DFT results

compound  case  method  remark  shift of the vacuum level from the unmodified surface (against the potential deep in the slab) [eV]
Si(110):H, one H on each top Si atom, after substituting F for 7.2 H per nm²  1.25 nm² supercell  rev-vdW-DF2//r2SCAN+rVV10  r2SCAN+rVV10 missed its lab check on level shifts  1.25
HCl-adsorbed rutile SnO₂(110) (surface density 2.3 HCl nm⁻², no preadsorbed species)  1.29 nm² supercell  RPBE//r2SCAN+rVV10  sensitive to the slab's thickness  0.10
(101̄0) face of beta-Si₃N₄, initially unpassivated, after 1.5 N per square nanometer are each substituted with 3 F  1.32 nm² supercell  r2SCAN+rVV10  a rebuilt layer, which a real surface needn't reach  0.39
rearranged configuration of a-SiO₂ with surface OH after HCl adsorption at 4.1 molecules/nm²  1.45 nm² supercell  rev-vdW-DF2//r2SCAN+rVV10  a rebuilt layer, which a real surface needn't reach; one patch of a glass that a learned potential made  0.51
initially bare amorphous HfO2, after replacing 0.8 O per nm² by 2 Cl each  1.20 nm² cell  rev-vdW-DF2//r2SCAN+rVV10  one patch of a glass that a learned potential made  0.46
hydroxyl-terminated monoclinic-phase ZrO₂(1̄11) carrying 4.5 bridging OH groups per nm², after 0.8 OH groups per nm² were each replaced by one F  1.33 nm² supercell  RPBE//r2SCAN+rVV10  -  0.31
HF/α-Al₂O₃(0001) adsorption system (2.9 molecules nm⁻², initially clean surface)  1.37 nm² supercell  RPBE//r2SCAN+rVV10  -  2.18
initially bare bixbyite In2O3(111), after adsorbing 1.7 HCl per nm²  1.78 nm² cell  r2SCAN+rVV10  -  -0.05
OH-terminated a-InGaZnO₄ (rearranged) after substitution of Br for 6.9 OH per nm²  1.16 nm² supercell  RPBE//r2SCAN+rVV10  a rebuilt layer, which a real surface needn't reach; one patch of a glass that a learned potential made  1.23
initially bare AlN(10-10), after adsorbing 6.5 HCl per nm²  0.93 nm² cell  rev-vdW-DF2//r2SCAN+rVV10  -  2.04
2×1-reconstructed Si₀.₅Ge₀.₅(100) surface, one H per dimer atom, after 0.8 H per square nanometre are replaced by F  1.23 nm² supercell  HSE06//r2SCAN+rVV10  one random arrangement of the alloy; r2SCAN+rVV10 missed its lab check on level shifts  0.19
Cl-substituted hydroxylated β-Ga₂O₃(010) (8.7 OH/nm² replaced, out of 5.8 terminal and 5.8 bridging OH/nm²)  1.37 nm² supercell  HSE06//r2SCAN+rVV10  a rebuilt layer, which a real surface needn't reach  1.70
initially bare MgO(100), after replacing 0.7 O per nm² by 2 F each  1.41 nm² cell  rev-vdW-DF2//r2SCAN+rVV10  -  0.40
initially clean wurtzite ZnO(101̄0) surface after adsorption of 3.0 HF molecules per nm²  1.34 nm² supercell  RPBE//r2SCAN+rVV10  -  1.13
initially bare bixbyite Y₂O₃(111) surface at an adsorbed HF coverage of 6.2 nm⁻²  1.94 nm² supercell  rev-vdW-DF2//r2SCAN+rVV10  a rebuilt layer, which a real surface needn't reach  -1.17
GaN(0001), with OH on three in four of the top Ga atoms and H2O on the rest, after replacing 2.9 OH per nm² by F  1.05 nm² cell  RPBE//r2SCAN+rVV10  the polar slab has an unscreened field; the starting surface has a lower form  0.42